Calculations on the reaction O-Hf(NEtMe)3* + H2O2 → O-Hf(NEtMe)2(OOH)* + HNEtMe (co-reactant's ligand exchange; following O-H* + Hf(NEtMe)4 → O-Hf(NEtMe)3* + HNEtMe; the grafted Hf is bonded to one O and one OH of the surface) on hydroxylated α-cristobalite SiO2(101) with 4.9 single silanols per nm² (1.63 nm² slab cell) with r²SCAN+rVV10 yield a TS distance between the Hf and O atoms that become bonded of 2.34 Å, a TS distance between the H and O atoms that become bonded of 1.51 Å, a TS distance between the H and N atoms that become bonded of 1.41 Å, a TS bond length of the shorter of the two O–H bonds that are cleaved of 1.02 Å, a R(O-H) in the transition-state geometry, longer of the two bonds broken of 1.11 Å and a d(Hf–N) at the TS (bond cleaved) of 2.14 Å.